Computed values

When MoCoIr2 (Amm2, #38) is calculated with r2SCAN, the mean Bader charge (Mo) is 1.07 e, the mean Bader charge (Co) is 0.19 e and the mean Bader charge (Ir) is -0.63 e. We ran r²SCAN+rVV10 on Fr2SnAt2Cl2 (I4/mmm, #139) and found that its field gradient Vzz (Fr) is 3.34 ×10²¹ V/m², its field gradient's asymmetry (Fr) is 0.00, its field gradient Vzz (Sn) is -10.5 ×10²¹ V/m², its field gradient's asymmetry (Sn) is 0.00, its field gradient Vzz (At) is 46.1 ×10²¹ V/m² and its field gradient's asymmetry (At) is 0.00. When Ba2SiTe2S2 (P21/m, #11) is calculated with r²SCAN+rVV10, the elastic constant (C46) is -1.5 GPa. We ran r2SCAN on Sn3W(PO4)6 (R3, #146) and found that its electrons per atom (filled shells, P 3p) is 1.0, its band centre from the valence band top (filled shells, P 3p) is -5.08 eV, its electrons per atom (filled shells, O 2p) is 5.0 and its band centre from the valence band top (filled shells, O 2p) is -2.81 eV.